Within PBE0-D3(BJ)//ωB97X-D3(BJ), the gas-phase dissociative ionization e⁻ + CoF(NH2) → Co(NH2)⁺ + F + 2 e⁻ (remark: not checked against measurements) is found to have a 0 K thermochemical threshold energy of 12.54 eV.

Within B2GP-PLYP-D3(BJ)//ωB97X-D3(BJ), the gas-phase ion-pair formation e⁻ + C2F5COF → C2F5⁺ + FCO⁻ (much stretched) + e⁻ (parent molecule: pentafluoropropionyl fluoride) (remark: not checked against measurements) is found to have a 0 K thermochemical threshold energy of 10.57 eV.

Within ωB97M-V//ωB97X-D3(BJ), the gas-phase dissociative electron attachment e⁻ + GeOBr → GeO⁻ + Br (remark: not checked against measurements) is found to have a 0 K thermochemical threshold energy of 0.57 eV.

Within CCSD(T)//ωB97X-D3(BJ), the gas-phase dissociative electron attachment e⁻ + MgH(OMe) → Mg(OMe)⁻ + H (remark: not checked against measurements) is found to have a 0 K thermochemical threshold energy of 1.76 eV.

electron-impact ion-pair formation from gas-phase ZrCl(OH)3 giving Zr(OH)3⁺ and Cl⁻ was studied in B2GP-PLYP-D3(BJ)//ωB97X-D3(BJ) (remark: not checked against measurements), where its 0 K thermochemical threshold energy equals 8.00 eV.

the gas-phase dissociative electron attachment e⁻ + GeHEt2 → GeHEt⁻ + C2H5 was studied in CCSD(T)//ωB97X-D3(BJ) (remark: not checked against measurements), where its 0 K thermochemical threshold energy equals 1.16 eV.

Within r2SCAN-D4//ωB97X-D3(BJ), the gas-phase dissociative electron attachment e⁻ + CCl2Br → CClBr⁻ + Cl (remark: not checked against measurements) is found to have a 0 K thermochemical threshold energy of 1.15 eV.

the gas-phase dissociative ionization e⁻ + HfF4(NCMe) → HfF3(NCMe) + F⁺ + 2 e⁻ (NCMe: acetonitrile) was studied in r2SCAN-D4//ωB97X-D3(BJ) (remark: not checked against measurements), where its 0 K thermochemical threshold energy equals 23.85 eV.

Within ωB97M-V//ωB97X-D3(BJ), electron-impact ion-pair formation from gas-phase YH2 giving YH⁺ and H⁻ (remark: not checked against measurements) is found to have a 0 K thermochemical threshold energy of 8.16 eV.

the gas-phase dissociative ionization e⁻ + AlMe(NCO) → AlMe + NCO⁺ + 2 e⁻ was studied in ωB97M-V//ωB97X-D3(BJ) (remark: not checked against measurements), where its 0 K thermochemical threshold energy equals 15.28 eV.

the gas-phase electron-impact dissociative ionization e + SiHClBrI → SiHClI⁺ + Br + 2e was studied in r2SCAN-D4//ωB97X-D3(BJ) (remark: not checked against measurements), where its 0 K thermochemical threshold energy equals 11.45 eV.

Within ωB97M-V//ωB97X-D3(BJ), dissociative electron ionisation of an isolated CF2ClI molecule giving neutral CF2I, Cl⁺ and 2 outgoing electrons is found to have a 0 K thermochemical threshold energy of 16.41 eV.

Within ωB97M-V//ωB97X-D3(BJ), electron-impact ion-pair formation from gas-phase GaHI giving GaI⁺ and H⁻ (remark: not checked against measurements) is found to have a 0 K thermochemical threshold energy of 9.34 eV.

the gas-phase dissociative electron attachment e⁻ + SiHClBrI → SiClBrI + H⁻ was studied in r2SCAN-D4//ωB97X-D3(BJ) (remark: not checked against measurements), where its 0 K thermochemical threshold energy equals 2.81 eV.

the gas-phase dissociative ionization e⁻ + EtC≡CEt → CH3CHCCCH2CH3 + H⁺ + 2 e⁻ (parent molecule: 3-hexyne) was studied in r2SCAN-D4//ωB97X-D3(BJ), where its 0 K thermochemical threshold energy equals 16.97 eV.

Within PBE0-D3(BJ)//ωB97X-D3(BJ), the gas-phase dissociative electron attachment e⁻ + CF3CHFCHF2 → CHF2CHF⁻ (as loosely held pieces) + CF3 (parent molecule: 1,1,1,2,3,3-hexafluoropropane) (remark: not checked against measurements) is found to have a 0 K thermochemical threshold energy of 2.10 eV.

Within ωB97M-V//ωB97X-D3(BJ), the reaction PO2(OH)(g) + e⁻ → PO2(g) + OH⁺(g) + 2e⁻ (remark: not checked against measurements) is found to have a 0 K thermochemical threshold energy of 17.52 eV.

the gas-phase dissociative ionization e⁻ + InH2(OMe) → InH(OMe) + H⁺ + 2 e⁻ was studied in ωB97M-V//ωB97X-D3(BJ) (remark: not checked against measurements), where its 0 K thermochemical threshold energy equals 16.44 eV.

Within PBE0-D3(BJ)//ωB97X-D3(BJ), the gas-phase dissociative electron attachment e⁻ + Sn(allyl)2 → Sn(allyl)⁻ (rearranged) + allyl (remark: not checked against measurements) is found to have a 0 K thermochemical threshold energy of 0.99 eV.

Within PBE0-D3(BJ)//ωB97X-D3(BJ), electron-impact dissociative attachment of IrCl(PF3)2 gas forming Ir(PF3)2 and Cl⁻ (remark: not checked against measurements) is found to have a 0 K thermochemical threshold energy of 0.93 eV.

Within PBE0-D3(BJ)//ωB97X-D3(BJ), the gas-phase dissociative ionization e⁻ + CF3CH2CF3 → CF3CH2CF2 + F⁺ + 2 e⁻ (parent molecule: 1,1,1,3,3,3-hexafluoropropane) is found to have a 0 K thermochemical threshold energy of 22.62 eV.

the gas-phase dissociative electron attachment e⁻ + AsCl2(OEt) → AsCl2⁻ + OEt was studied in B2GP-PLYP-D3(BJ)//ωB97X-D3(BJ) (remark: not checked against measurements; a ground state's spin is unsure; a structure keeps a stray imaginary mode), where its 0 K thermochemical threshold energy equals 1.52 eV.

the gas-phase dissociative ionization e⁻ + MoCp2 → MoCp + Cp⁺ + 2 e⁻ was studied in B2GP-PLYP-D3(BJ)//ωB97X-D3(BJ) (remark: not checked against measurements), where its 0 K thermochemical threshold energy equals 13.88 eV.

the gas-phase dissociative ionization e⁻ + SeH(OtBu) → Se(OtBu) + H⁺ + 2 e⁻ was studied in r2SCAN-D4//ωB97X-D3(BJ) (remark: not checked against measurements), where its 0 K thermochemical threshold energy equals 16.46 eV.